Q: What does HSE06-D3(BJ)//r2SCAN+rVV10 with a ωB97M-V cluster correction give for the reaction Si3H8(g) + H* → Si2H5* + SiH4(g) (exchange with a surface group; the molecule's Si atom gives one of its own H atoms to the leaving group, and takes the surface's) at a surface Si atom on H-covered Si(111) (1.15 nm² cell) (remark: not checked against measurements)?
A: The adsorption energy before reaction (negative if bound) is -0.43 eV, the reaction energy (from the separated reactants to the separated products) is -0.50 eV, the reaction energy (from the separated reactants to the adsorbed products, before desorption) is -0.74 eV and the desorption energy of the gaseous product is 0.23 eV.

Task: estimate the r2SCAN+rVV10 result for the ligand transfer O* + CCl4 → O-CCl3* + Cl*, which hands Cl to a top Si atom (originally bonded to 4 O) on a-SiO2 with free OH at 1.4 per nm² (periodic surface cell, 1.45 nm² in area) (remark: not checked against measurements; one patch of a glass that a learned potential made; the site is in a strained three-membered ring; the surface is metastable, as it has a lower form).
Answer: adsorption energy before reaction (negative if bound) -0.56 eV and reaction energy (from the separated reactants to the product) -1.75 eV